First-principles data

## cubic spinel zinc gallate
GLLB-SC results
calculated difference between the direct and fundamental band gaps (GLLB-SC): 0.11 eV

## Ca₃Pd₇Si₄ (space group C2/m)
DFT-r2SCAN results
E_form: -0.8 eV atom⁻¹

## Sr2Ca(BO3)2 (space group C2/c), (11-1) surface
DFT-r2SCAN results
surface energy per unit area: 0.8 J m-2

## ScAl₂B₆ (space group P6/mmm)
DFT-r2SCAN results
elastic shear modulus: 109 GPa
Young's modulus of elasticity: 277 GPa